Computed values

Q: What does r2SCAN give for Ni2Au2Zn3 in C2/m, No. 12?
A: The unscreened Drude plasma frequency ħω_p is 6.04 eV, the minimum unscreened plasma energy over polarizations is 5.88 eV, the plasmonic figure of merit −ε′/ε″ at 633 nm is 0.28, the solar absorptivity of the opaque material is 34 %, the luminous transmittance T_lum for a 10 nm thin film is 27 % and the width of the hyperbolic frequency range is 0.00 eV.

Q: What does r2SCAN give for Mg3Pd6Pt in P2_1/m, No. 11?
A: The formation energy per atom is -0.51 eV atom⁻¹.

Task: estimate the r2SCAN result for Sr2Zn2Si in C2/m, No. 12.
Answer: density of states at the Fermi level 0.41 per eV per atom

Task: estimate the HSE06 result for Ce2PaO6 in Immm, No. 71.
Answer: calculated band gap 0.00 eV

Q: What does r²SCAN+rVV10 give for AuPbSb in P6_3mc, No. 186?
A: The spectral reflectance R(λ) at 450 nm is 59 %, the spectral reflectance R(λ) at 550 nm is 61 %, the spectral reflectance R(λ) at 633 nm is 64 % and the spectral reflectance R(λ) at 650 nm is 64 %.

Task: estimate the HSE06 result for NaLaSn2Se4 in P2/m, No. 10.
Answer: calculated minimum direct band gap 1.39 eV, calculated E_g^SOC 1.34 eV and calculated direct gap E_g,dir with spin-orbit coupling included 1.34 eV

Task: estimate the r2SCAN result for Ba8PtAgAu2 in P2/m, No. 10.
Answer: mean Bader basin volume V_Bader of Ba 45.0 Å³, mean Bader basin volume V_Bader of Pt 50.8 Å³, mean Bader basin volume V_Bader of Ag 57.6 Å³ and mean Bader basin volume V_Bader of Au 56.7 Å³

Task: estimate the r2SCAN result for ThCoSn in P-62m.
Answer: orbital-resolved DOS at E_F for Th 6d (eV⁻¹ per Th atom) 0.28, orbital-resolved DOS at E_F for Th 5f (eV⁻¹ per Th atom) 0.066, orbital-resolved DOS at E_F for Co 3d (eV⁻¹ per Co atom) 0.28, orbital-resolved DOS at E_F for Sn 5s (eV⁻¹ per Sn atom) 0.012 and orbital-resolved DOS at E_F for Sn 5p (eV⁻¹ per Sn atom) 0.073

Task: estimate the r2SCAN result for Zr4Ni2N in Fd-3m, No. 227.
Answer: density of states at the Fermi level 0.63 per eV per atom

Task: estimate the r2SCAN result for Na2NpVO6 in C2/m, No. 12.
Answer: m_e* at 8° from the (100) plane normal 1.0 m_0, electron m* (∥ b) 4.0 m_0 and effective mass m_n* for electrons 8° away from the c axis 4.2 m_0

Task: estimate the r²SCAN+rVV10 result for Cs2KAuO2 in P4_2/mnm, No. 136.
Answer: 2p-projected electron count per O site in the occupied bands 5.2 and occupied O 2p band center relative to the valence band maximum -1.85 eV

Task: estimate the r²SCAN+U result for Cs2Cu3SnF12 in P21/c.
Answer: atomic volume 16.4 Å3/atom

Task: estimate the r2SCAN result for Fr2NbF6 in C2/m.
Answer: m_e* at 2° from the (100) plane normal 30 m_0

Q: What does r2SCAN give for BaMgAu4In2 in R-3m, No. 166?
A: The magnitude of e²qQ/h at the Mg site is 4.33 MHz, the position of the highest-frequency peak in the magnesium NQR spectrum is 1.30 MHz, the zz component of the In electric-field-gradient tensor in its principal axis system is 2.86 ×10²¹ V/m², the asymmetry parameter η of the In EFG tensor is 0.00, the magnitude of e²qQ/h at the In site is 53.3 MHz and the position of the highest-frequency peak in the indium NQR spectrum is 8.89 MHz.

Q: What does r2SCAN give for YPt2Si2 in P4/nmm, No. 129?
A: The volume-normalized absorption cross section of a small nanosphere in water (400–700 nm) is 20 μm²/μm³ and the volume-normalized absorption cross section of a small nanosphere in water (700–1350 nm) is 7.9 μm²/μm³.

Q: What does r²SCAN+rVV10 shifted to the HSE06 gap give for Cs3Ba2PaS6 in C2/m, No. 12?
A: The index of refraction at 589 nm for light polarized perpendicular to the ab-plane is 2.12, the RI at 589 nm (along b) is 2.16 and the a-axis refractive index at 589 nm is 2.16.